Li2PbGeSe4 [Cm, monoclinic] / DFT-r2SCAN / hole mass (along b) 0.57 m_e / hole mass (at 9° from the normal to the ab plane) 0.63 m_e / hole mass (at 9° from a) 1.3 m_e
La2Pd4InAs3 [P-4m2, tetragonal] / DFT-r2SCAN / reflectance (450 nm) 43 % / reflectance (550 nm) 48 % / reflectance (633 nm) 47 % / reflectance (650 nm) 46 %
B4O5F2 [C2/m, monoclinic] / r²SCAN+rVV10 / mean Bader charge (B) 2.46 e / mean Bader charge (O) -1.63 e / mean Bader charge (F) -0.86 e
BaTi4Se8 [R-3m] / r²SCAN+rVV10 / magnetic moment 0.1 μB/atom
Nb3Mn8Si [P3m1] / DFT-r2SCAN / resistivity times mean free path along worst axis 38.2 ×10⁻¹⁶ Ω m²
Y4GeSbSe2 [P2/m] / r²SCAN+rVV10 / permittivity at 633 nm (ε1) 7.0 / permittivity at 633 nm (ε2) 9.4
Pd2CuGe [Cmcm, orthorhombic] / DFT-r2SCAN / formation energy -0.3 eV/atom
C6H6CuN5 [Pmmn, orthorhombic] / r²SCAN+rVV10 / field gradient Vzz (Cu) 0.87 ×10²¹ V/m² / field gradient's asymmetry (Cu) 0.49 / quadrupole coupling size (Cu) 4.64 MHz / highest NQR line (Cu) 2.41 MHz
BaAt2·2H2O [C2/c, monoclinic] / r²SCAN shifted to the HSE06 gap+SOC / refractive index at 589 nm (at 3° from c) 2.12 / refractive index at 589 nm (nearly perpendicular to the bc plane) 2.15 / refractive index at 589 nm (along b) 2.15
AgIrTe2 [R-3m, rhombohedral] / r²SCAN+rVV10 / bulk modulus 78 GPa
FeZnAl2 [P4/mmm, tetragonal] / DFT-r2SCAN / mean interband ε2 from 800 to 2500 nm 38
Ba2AlS4 [P21/m, monoclinic] / r²SCAN+rVV10 / states at the Fermi level per eV per atom of its element (Ba 5d) 0.009 / states at the Fermi level per eV per atom of its element (Al 3p) 0.008 / states at the Fermi level per eV per atom of its element (S 3p) 0.12
NbPd4Ge [C2/c] / DFT-r2SCAN / interband ε2 (3 eV) 22 / interband ε2 (5 eV) 7.6
ScIn3S6 [P21/m, monoclinic] / DFT-r2SCAN / elastic constant (C44) 14.4 GPa / elastic constant (C55) 36.6 GPa / elastic constant (C66) 26.9 GPa / elastic constant (C15) 6.2 GPa / elastic constant (C25) 2.9 GPa / elastic constant (C35) 10.8 GPa
MgGe2Br6 [C2/m, monoclinic] / r²SCAN+rVV10 / hole mass (at 28° from the normal to the ab plane) 0.87 m_e / hole mass (along b) 1.8 m_e / hole mass (at 6° from [10−1]) 2.9 m_e
K4PdPtAs2 [C2/m, monoclinic] / r²SCAN+rVV10 / states at Fermi level with spin-orbit coupling 0.30 per eV per atom
KPtPaS3 [Cmcm, orthorhombic] / DFT-r2SCAN / mean Bader basin volume (K) 20.7 Å³ / mean Bader basin volume (Pt) 21.4 Å³ / mean Bader basin volume (Pa) 18.6 Å³ / mean Bader basin volume (S) 27.0 Å³
FeInTeO6 [P42nm, tetragonal] / r²SCAN+U / mean Bader charge (Fe) 2.00 e / mean Bader charge (In) 2.05 e / mean Bader charge (Te) 3.46 e / mean Bader charge (O) -1.25 e
C3H6O2 [Pnma, orthorhombic] / r²SCAN+rVV10 shifted to the HSE06 gap / refractive index at long wavelengths 1.56 / electronic permittivity 2.44 / refractive index at 589 nm 1.57 / birefringence at long wavelengths 0.147 / birefringence at 589 nm 0.155 / Abbe number 62
Ga10Si2O19 [Cmc21, orthorhombic] / r²SCAN shifted to the HSE06 gap / refractive index at 589 nm (along a) 1.77 / refractive index at 589 nm (along b) 1.76 / refractive index at 589 nm (along c) 1.77
ScHf3N4 [Pm-3m] / DFT-r2SCAN / field gradient Vzz (Sc) 0.00 ×10²¹ V/m² / field gradient Vzz (Hf) 1.27 ×10²¹ V/m² / field gradient's asymmetry (Hf) 0.00 / quadrupole coupling size (Hf) 103 MHz / highest NQR line (Hf) 22.1 MHz
Ta3WB4 [Amm2, orthorhombic] / DFT-r2SCAN / elastic constant (C11) 593 GPa / elastic constant (C12) 200 GPa / elastic constant (C13) 165 GPa / elastic constant (C22) 542 GPa / elastic constant (C23) 187 GPa / elastic constant (C33) 597 GPa
BaScAs [P4/nmm, tetragonal] / r²SCAN+rVV10 / interband ε2 (3 eV) 5.7 / interband ε2 (5 eV) 7.4
HfNiPt6 [P4/mmm, tetragonal] / DFT-r2SCAN / volume 15 Å³/atom
TaPd3Pt4 [I4/mmm, tetragonal] / DFT-r2SCAN / shear modulus 87.5 GPa / Young's modulus 233 GPa / Poisson ratio 0.33 / density 17.4 g/cm³ / hydrostatic bulk modulus 234 GPa / universal anisotropy index 0.34
Ni12B5As [Immm, orthorhombic] / DFT-r2SCAN / electrons per atom (filled shells, As 4p) 3.8 / band centre from the Fermi level (filled shells, As 4p) -5.95 eV
BaPtIn2Sn [I4mm, tetragonal] / DFT-HSE06 / theoretical band gap 0.0 eV
LaYZnAl [F-43m, cubic] / DFT-r2SCAN / formation energy -0.4 eV/atom
YCu2Sn2 [C2/m, monoclinic] / DFT-r2SCAN / electrons per atom (filled shells, Sn 5p) 3.1 / band centre from the Fermi level (filled shells, Sn 5p) -3.21 eV
Ba2FeSbS5 [Pnma, orthorhombic] / r²SCAN+rVV10 / electrons per atom (filled shells, Sb 5p) 2.4 / electrons per atom (filled shells, S 3p) 5.0 / band centre from the valence band top (filled shells, S 3p) -2.21 eV
ordered Sr0.5Ca0.5RuO4 [P-3m1, trigonal] / DFT-r2SCAN / field gradient Vzz (Sr) -11.2 ×10²¹ V/m² / field gradient's asymmetry (Sr) 0.01 / quadrupole coupling size (Sr) 82.8 MHz / highest NQR line (Sr) 13.8 MHz / field gradient Vzz (Ca) -2.91 ×10²¹ V/m² / field gradient's asymmetry (Ca) 0.01
Ta2V3Si [P63/mmc] / DFT-r2SCAN / states at the Fermi level 0.90 per eV per atom